[r2SCAN+rVV10] Pm-3m BaZrO3(110) on I-42d ZnSnAs2(101), fit 3: work of separation = 0.747 J/m², shortest distance across = 1.94 Å, interface dipole = -0.843 eV
[r2SCAN+rVV10] P2_1/c MoO2(10-1) deposited on P6_3/mmc BN(0001) (remark: this method failed a lab check: work of separation): work of separation = 0.274 J/m²
[r2SCAN+rVV10] Fm-3m TiN(100) on I4/mmm Pr2O2Te(103) (remark: this method failed a lab check: work of separation): work of separation = 0.970 J/m²
[r2SCAN+rVV10] Pmn21 Cu2ZnSiS4(110) on P-4m2 CdZnTe2(001) [zincblende (100)]: work of separation = 0.336 J/m², shortest distance across = 2.39 Å, interface dipole = 0.0250 eV
[r2SCAN+rVV10] Pnma La2TiO5(100) deposited on P4/nmm BiOBr(001): work of separation = 0.699 J/m², shortest distance across = 2.61 Å, interface dipole = -1.03 eV
[r2SCAN+rVV10] Cu(111) on ZrO2(100) (polar orthorhombic hafnia structure) (remark: this method failed a lab check: a work of adhesion's change between two substrates): work of separation = 0.980 J/m², work of adhesion (at most twice the metal's surface energy) = 0.977 J/m², contact angle = 118 degrees; vs measured: Cu on ZrO2: work of adhesion 0.65 J/m² (liquid metal)
[r2SCAN+rVV10] I4/mmm In(001) on Cmcm ScSi(111): work of separation = 1.32 J/m², shortest distance across = 2.69 Å, contact potential = -0.119 eV
[r2SCAN+rVV10] I4/mmm In(101) deposited on Pnma Ir2Si(100), lattice match 2: work of separation = 3.19 J/m², shortest distance across = 2.62 Å, contact potential = -0.699 eV